First-principles data

Task: estimate the r2SCAN+rVV10 result for the reaction Ga-O + H2 → Ga-H + H-O of one molecule with one Ga-O bond in vitreous Ga$_2$O$_3$ (at one 1.84 Å bond picked as typical, with the attacked Ga bonded to 5 O, and the leaving O to 3 Ga at angles of 99° and 129° to the bond) (remark: a learned potential made the glass).
Answer: zero-point shift in the energy of the molecular precursor state at the bond (free gas and empty glass as reference) 0.10 eV